Simulation summary

Q: What does r2SCAN+rVV10 give for CdZn₂BeTe₄ (I-42m, No. 121)?
A: The volume per atom is 27.9 A^3/atom.

Q: What does PBEsol give for Pt₈Ag₁₄F (P2/m, No. 10)?
A: The volume per atom is 15.8 A^3/atom.

Task: estimate the r2SCAN result for Li₃U₃Sb₄ (I-43d, No. 220).
Answer: volume per atom 24.0 A^3/atom

Task: estimate the HSE06 result for In₄AlAs₅ (R3m, No. 160).
Answer: volume per atom 27.3 A^3/atom